DFT results

low-density amorphous InGaZnO4 (5.24 g/cm³), O atom (bonded to 1 In and 2 Ga; 3.59 Å from the defect) at interstitial H (charge -1; as a hydroxyl; nearest metals Ga at 2.3 Å, Zn at 2.6 Å, Ga at 2.7 Å, Ga at 3.0 Å and In at 3.6 Å); DFT-r2SCAN (remark: not checked against measurements; a learned potential made the glass; metals trap two of the electrons, and in HSE06 such forms are almost never as stable as charge +1; without the cell's charged background, about 0.2 eV higher per unit of positive charge; with the core hole its sign may differ); initial-state O 1s binding-energy shift (relative to its element's mean in the defect-free film) 0.11 eV; initial-state O 1s binding-energy shift (relative to the same atom without the defect) -0.06 eV